Simulation summary

Q: What does r2SCAN on r2SCAN+rVV10 geometries give for a substrate-free ZrO2 film with a thickness of 8 cation layers, cut parallel to the (011) plane of the polar Pca21 crystal (c as the polar axis, uptake of 1 HCl per surface in a 38 Å² cell) (remark: not checked against measurements; includes the effect of the field from its faces' net charge; it may have no barrier to the lower form; only metastable)?
A: The slab energy in excess of the bulk crystal and free HCl at 0 K, divided by the total area of both surfaces is 0.736 J/m² and the total energy referenced to the bulk monoclinic (P21/c) crystal and isolated HCl molecules at T = 0 K is 267.3 meV per cation.

Task: estimate the LDA on r2SCAN+rVV10 geometries result for a substrate-free HfO2 film with a thickness of 8 cation layers, cut parallel to the (101) plane of the polar Pca21 crystal (polar c axis, 3 O adsorbed as peroxide per 36 Å² cell on each surface) (remark: not checked against measurements; includes the effect of the field from its faces' net charge; it may have no barrier to the lower form; only metastable).
Answer: slab energy in excess of the bulk crystal and free O2 at 0 K, divided by the total area of both surfaces 2.118 J/m², total energy referenced to the bulk monoclinic (P21/c) crystal and isolated O2 molecules at T = 0 K 650.0 meV per cation and adsorption energy per O atom as peroxide, relative to the bare film and O2 (negative if favorable) -0.067 eV

Q: What does r2SCAN+rVV10 give for a free-standing (001) film of 6 cation layers cut from polar orthorhombic (Pca21) Hf0.5Zr0.5O2 (polar axis c, Hf and Zr in alternate planes, with 2 × (O replaced by NH) on each face per 26 Å² cell, faces named by its polarization as cut) (remark: not checked against measurements; the film left that phase as it relaxed, and what it became depends on the search)?
A: The surface excess energy per unit area, averaged over the top and bottom surfaces and referenced to the crystal and free NH3 and H2O at 0 K is 3.059 J/m² and the E_form referenced to monoclinic P21/c bulk and free molecular NH3 and H2O at 0 K is 880.9 meV per cation.